crystal & system & method & remark & log10(rate on oxidised Cu / rate on HfO$_2$) at 150 °C & log10(rate on oxidised Cu / rate on HfO$_2$) at 250 °C & log10(rate on oxidised Cu / rate on HfO$_2$) at 350 °C \\
\hline
(100) face of Cu$_2$O with 5.6 bridging OH groups per square nanometer, as a model of natively oxidized copper, against amorphous HfO$_2$ with 6.7 OH groups per square nanometer & initial uptake of tetrakis(dimethylamido)hafnium after the inhibitor butylphosphonic acid (100 Pa; a full layer wherever it stays), precursor supplied at 10 Pa & transition-state theory on rev-vdW-DF2//r2SCAN+rVV10 (no better than guessing on published processes) & this method missed its lab check on sticking probabilities; first steps on ideal surfaces, not a film's selectivity; one patch of a glass that a learned potential made; this approach missed its lab check on selectivity; uptake on HfO2 is rough; uptake on oxidised Cu may be too low & -62.7 & -50.3 & -41.8 \\